First-principles data

We ran LAK on r2SCAN geometries on a Ga atom (bonded to 5 O; to 6 O without the defect; 2.26 Å from the defect) at an O vacancy holding two H (charge +2; as one H on metal and a hydroxyl; the missing O was bonded to 2 In, 1 Ga and 1 Zn; nearest metals In at 2.0 Å, Zn at 2.1 Å, Ga at 2.3 Å, In at 2.8 Å and Zn at 3.2 Å) in non-crystalline InGaZnO4 (remark: such values missed their lab check; a learned potential made the glass) and found that its ⁷¹Ga quadrupole coupling constant (C_Q) is 19.1 MHz.